Calculated properties

HSEsol predicts that Zr4IrRh2Co (Pm) (remark: doubtful: it includes the strain energy of another functional's geometry) has a mixing enthalpy with respect to Pm Zr<sub>4</sub>Rh<sub>3</sub>Co and Pm Zr<sub>4</sub>Ir<sub>3</sub>Co of -6.460 meV per atom.